Computed values

Within DFT (r2SCAN), Y2ScNi9 [R-3m] is found to have a plasma frequency of 2.83 eV, a rms Fermi velocity of 2.51 ×10⁵ m/s, a resistivity times mean free path of 16.8 ×10⁻¹⁶ Ω m², a lowest plasma frequency of 2.45 eV, a highest plasma frequency of 3.00 eV and a resistivity times mean free path along best axis of 15.6 ×10⁻¹⁶ Ω m².

CaScOsO6 [P-31c] was studied in DFT (r2SCAN), where its plasma frequency equals 0.55 eV, its rms Fermi velocity equals 0.83 ×10⁵ m/s, its resistivity times mean free path equals 143 ×10⁻¹⁶ Ω m², its lowest plasma frequency equals 0.51 eV, its highest plasma frequency equals 0.57 eV and its resistivity times mean free path along best axis equals 134 ×10⁻¹⁶ Ω m².